Simulation summary

DFT (r2SCAN) predicts that Ga3AlPAs3 (Pmm2) has a density ρ of 4.609 g/cm³, a mean NN distance of 2.425 angstrom, a cell length a of 3.973 angstrom, a unit-cell parameter b of 3.973 angstrom, a c of 11.23 angstrom and a mean distance between the arsenic site and the 4 closest atoms of 2.446 angstrom.
DFT (r2SCAN) gives Nb3V3C5N (P4/mmm) a density ρ of 6.878 g/cm³, a mean NN distance of 2.147 angstrom, a cell length a of 3.071 angstrom, a c of 12.94 angstrom and a mean distance between the niobium site and the 6 closest atoms of 2.167 angstrom.
PET-OMat-S (machine-learned potential) predicts that RbCuTe (P-6m2, No. 187) has an elastic stiffness coefficient c$_{44}$ of 10.82 GPa, a ν$_{VRH}$ of 0.235, an aggregate compressional wave velocity V$_P$ of 3.192 km s⁻¹, a transverse acoustic velocity v$_T$ in polycrystalline form of 1.878 km s⁻¹ and a Debye temperature from elastic constants of 195.7 K.
hybrid DFT (HSE06) gives Zr$_2$VMo (Fm-3m, No. 225) (remark: not the ground state) a calculated band gap of 0.0 eV.
DFT (PBEsol) gives Na$_2$PbHgCl$_6$ (R3, No. 146) (uniaxial strain ε = -1.5% along [1-100]) a low-frequency dielectric constant of 12.
DFT (PBEsol) gives ScYAl$_2$N$_4$ (P2/m, No. 10) a transverse acoustic velocity v$_T$ in polycrystalline form of 5.242 km s⁻¹ and a Debye temperature from elastic constants of 790.0 K.
v2-sregTM gives 2H-silver (ε$_{biax}$ = -2% in the (11-20) plane) a mean density of states in a window of roughly ±0.2 eV centred on E$_F$ of 0.280 states/eV per atom and a mean carrier speed at the Fermi energy of 13.39 10⁵ m/s.
DFT (PBEsol) gives CaIr$_2$BP (I4mm, No. 107) an elastic stiffness coefficient c$_{33}$ of 86.25 GPa, an elastic stiffness coefficient c$_{44}$ of 99.81 GPa, a ħω_p (directional average) of 4.510 eV, an intraband plasma energy for polarisation parallel to the basal plane of 4.166 eV, a Drude plasma frequency for light polarized along c of 5.128 eV and a ⟨ρλ⟩ (orientational average) of 16.27 10⁻¹⁶ Ω m².
MACE-MPA-0 (machine-learned potential) gives Ti$_3$ZnN (Pm-3m, No. 221) an atomic volume of 14 Å3/atom.
DFT (r2SCAN) gives TlPF$_6$ (thallium hexafluorophosphate) (R-3, No. 148) a hole eff. mass (directional harmonic avg.) of 2.881 m0.
DFT (PBEsol) predicts that CsPbSb (P6$_3$mc, No. 186) has an atomic volume of 42 Å3/atom.
EAM (force field) gives Ta2PtTi3 (R-3m) a polycrystalline shear modulus in the Voigt-Reuss-Hill approximation of 46.15 GPa, a Young's modulus E in the Hill approximation of 125.7 GPa, an elastic stiffness coefficient c$_{11}$ of 228.5 GPa, an elastic stiffness coefficient c$_{12}$ of 121.7 GPa, an elastic stiffness coefficient c$_{13}$ of 115.3 GPa and an elastic stiffness coefficient c$_{33}$ of 208.8 GPa.